## gas-phase dissociative attachment (e + CuCl(N$_2$) → N$_2$ + CuCl⁻)
PBE0-D3(BJ)//ωB97X-D3(BJ) results
remark: not checked against measurements
E$_{th}$ (thermochemical, 0 K): -0.29 eV

## one W atom on free-standing monolayer 1H-WSe2 with O in place of one Se of the upper face, at the transition state for passing through
r²SCAN+rVV10 results
remark: the top is a crossing of two electronic states
sheet deformation energy: 0.79 eV